- greenockite (cadmium sulfide), Br_S defect, +0.75% biaxial strain in the (0001) plane, 1/18 doping: r²SCAN+D4 (remark: doubtful: it includes the strain energy of another functional's geometry) substitution energy 0.94 eV
- triclinic GeSi₇ [P1, triclinic], B_Si defect (site 3 of 7), 1 of 28 replaced: MACE-MPA-0 (machine-learned potential) substitution energy 0.71 eV
- Hf2Se3Te [P3m1], I substituting for Se (site 2 of 3), 1 in 12: PET-OMat-S (machine-learned potential) (remark: doubtful: it includes the strain energy of another functional's geometry) substitution energy 0.59 eV
- tetragonal scandium gallium aluminum nitride (ScGa₂AlN₄) [P4̄2m, tetragonal], Sn_Al defect, 1 of 4 replaced: SevenNet-l3i5 (machine-learned potential) substitution energy 3.30 eV
- rock salt niobium carbide, Ta_Nb defect, 1 of 16 replaced: revTPSS (remark: doubtful: it includes the strain energy of another functional's geometry) substitution energy -0.07 eV
- C49 zirconium disilicide, Ga_Si defect (next to 4 Si and 4 Zr), +1.2% biaxial strain in the (001) plane, 1/20 doping: DFT-r2SCAN (remark: doubtful: it includes the strain energy of another functional's geometry) substitution energy -0.14 eV
- orthorhombic AlGaAsSb [Pmm2, orthorhombic], Ge_Sb defect, biaxial ε_∥ = -3% on (001) ≡ {001}_tet, doping level 1/8: SevenNet-l3i5 (machine-learned potential) substitution energy 0.08 eV
- Sb2Se2Te [R-3m], Sn substituting for Sb, under +3% of biaxial strain in the (0001) plane (on the ordered crystal's own axes), 1 in 14: SevenNet-l3i5 (machine-learned potential) (remark: doubtful: it includes the strain energy of another functional's geometry) substitution energy -0.36 eV
- tetragonal magnesium tin lead oxide (Mg₆SnPbO₂) [I4/mmm, tetragonal], S_O defect, 1 of 6 replaced: MACE-MPA-0 (machine-learned potential) substitution energy 3.75 eV
- half-Heusler magnesium silver antimonide, Ge_Sb defect, 1 of 8 replaced: DFT-PBEsol (remark: doubtful) substitution energy 0.42 eV
- triclinic magnesium cadmium zinc oxide (MgCdZnO₃) [P1, triclinic], Cl_O defect (next to 1 Cd and 3 Mg), 1 of 12 replaced: MACE-MPA-0+D3(BJ) (machine-learned potential) substitution energy 1.90 eV
- SiGe5N8 [Cc], O substituting for N (site 6 of 8), 1 in 16: MACE-MPA-0 (machine-learned potential) substitution energy -2.10 eV
- rhombohedral SrAg₄SbBi [R3m, rhombohedral], Mg_Ag defect (next to 9 Ag, 1 Bi, 3 Sb and 1 Sr), 1 of 16 replaced: DFT (LDA) (remark: doubtful: it includes the strain energy of another functional's geometry) substitution energy -0.68 eV
- AgAl3 [C2/m], Au substituting for Ag, 1 in 9: DFT-PBEsol substitution energy -0.49 eV
- rhombohedral hafnium zirconium carbide (HfZrC₂) [R3̄m, rhombohedral], B_C defect, 1 of 14 replaced: DFT-PBEsol (remark: doubtful) substitution energy 1.17 eV
- triclinic Sb₄S₃Te₃ [P1, triclinic], Br_Te defect (site 3 of 3), 1 of 9 replaced: optB88-vdW (remark: doubtful: it includes the strain energy of another functional's geometry) substitution energy -0.55 eV
- orthorhombic indium gallium aluminum arsenide (InGa₂Al₂As₅) [Imm2, orthorhombic], Sn_Ga defect (site 2 of 2), 1 of 6 replaced: revTPSS (remark: doubtful: it includes the strain energy of another functional's geometry) substitution energy 1.24 eV
- LaYO3 [P3m1], Cd substituting for Y, 1 in 6: PBE+rVV10L (remark: doubtful: it includes the strain energy of another functional's geometry) substitution energy 7.98 eV
- BaH2 [Pnma], Y substituting for Ba, 1 in 8: MACE-MPA-0 (machine-learned potential) substitution energy 0.39 eV
- tetragonal magnesium zinc oxide (MgZnO₂) [P4̄m2, tetragonal], Sn_Zn defect, 1 of 8 replaced: r²SCAN+D3(BJ) substitution energy 2.21 eV
- rhombohedral intermetallic Li₄Ag₂PbBi [R3m, rhombohedral], Al_Li defect (next to 4 Ag and 4 Li), 1 of 16 replaced: PET-OMAD-S (machine-learned potential) substitution energy 1.02 eV
- tetragonal strontium zinc molybdenum oxide (Sr₂ZnMoO₆) [I4/m, tetragonal], substitutional vanadium impurity at the Mo site, 1 of 4 replaced: DFT-PBE (remark: doubtful: it includes the strain energy of another functional's geometry) substitution energy 1.02 eV
- trigonal intermetallic CoNiCu₂Al₆ [P3m1, trigonal], Au_Cu defect (next to 8 Al and 3 Co), 1 of 6 replaced: DFT-PBEsol substitution energy -0.24 eV
- orthorhombic hafnium titanium oxide (HfTi₃O₈) [Cmmm, orthorhombic], substitutional vanadium impurity at the Ti site (site 1 of 2), 1 of 6 replaced: WC substitution energy 2.39 eV